{"compound": "Sn2FeSbO8", "space_group": "P2", "method": "Boltzmann equation in the hybrid HSE06", "remark": "without scattering by spins", "max-to-min anisotropy ratio of the phonon thermal conductivity at room temperature from HSE06 BTE calculations": 1.27, "phonon thermal conductivity κ_ph in the direction where it is lowest, from the Boltzmann equation with HSE06 at room temperature [W/mK]": 15.86, "directionally averaged HSE06 κ_L at room temperature [W/mK]": 18.4}
{"compound": "Pt2CuCaO6", "space_group": "C2/m", "method": "Boltzmann equation in the hybrid HSE06", "remark": "without scattering by spins", "max-to-min anisotropy ratio of the phonon thermal conductivity at room temperature from HSE06 BTE calculations": 3.94, "phonon thermal conductivity κ_ph in the direction where it is lowest, from the Boltzmann equation with HSE06 at room temperature [W/mK]": 5.45, "directionally averaged HSE06 κ_L at room temperature [W/mK]": 15.9}
{"compound": "RuCaO4", "space_group": "Pbcn", "method": "Boltzmann equation in the hybrid HSE06", "remark": "without scattering by spins", "max-to-min anisotropy ratio of the phonon thermal conductivity at room temperature from HSE06 BTE calculations": 1.87, "phonon thermal conductivity κ_ph in the direction where it is lowest, from the Boltzmann equation with HSE06 at room temperature [W/mK]": 1.92, "directionally averaged HSE06 κ_L at room temperature [W/mK]": 2.71}
{"compound": "CuGdO2", "space_group": "Pnma", "method": "Boltzmann equation in the hybrid HSE06", "remark": "without scattering by spins", "max-to-min anisotropy ratio of the phonon thermal conductivity at room temperature from HSE06 BTE calculations": 1.93, "smallest principal value of the lattice thermal conductivity tensor at room temperature (HSE06) [W/mK]": 5.30, "mean phonon thermal conductivity at room temperature from Boltzmann transport with the HSE06 hybrid functional [W/mK]": 7.39}